Calculated properties

Calculations on RbSnBi (C222_1, No. 20) with r2SCANh yield a computed least direct gap of 1.60 eV, a density of 5.77 g/cm³ and an energy above competing phases of 9 meV/atom. With HSE06, we obtain for tetragonal thallium monosulfide (I4/mcm, No. 140) a computed least direct gap of 1.49 eV. Measurements on TlS (TlS II, α-NaFeO2 type, R-3m) find an optical gap of 1.0 eV (298 K, high-pressure phase retained at ambient pressure, uncertainty 0.1 eV, optical absorption). With HSE06, we obtain for ZrRuTe (F-43m) a computed least direct gap of 1.75 eV. With HSE06, we obtain for ZnHfTaN3 (R3m) a computed least direct gap of 1.46 eV. Calculations on Fe2Ga3N5 (Cmc2_1, No. 36) with HSE06 yield a computed least direct gap of 2.83 eV and a computed band gap with spin-orbit coupling of 2.73 eV. Calculations on Cs3MnO3 (P-1, No. 2) with r2SCAN+U yield a computed least direct gap of 2.14 eV and a computed band gap with spin-orbit coupling of 2.07 eV. With HSE06, we obtain for GeNb2O6 (C2/c, No. 15) a computed least direct gap of 2.79 eV. With HSE06, we obtain for LiAgCdSnSe4 (I-4, No. 82) a computed least direct gap of 1.60 eV. Calculations on PbGe2O6 (P321) with HSE06 yield a computed least direct gap of 1.88 eV and a computed band gap with spin-orbit coupling of 1.90 eV. Calculations on Mg4VO5 (R-3m, No. 166) with r2SCAN+U yield a computed least direct gap of 2.69 eV. Calculations on LiBaN (Pca2_1, No. 29) with r2SCAN+rVV10 yield a computed least direct gap of 0.94 eV. Calculations on Sr3SnS4 (Pm-3m) with HSE06 yield a computed least direct gap of 0.91 eV.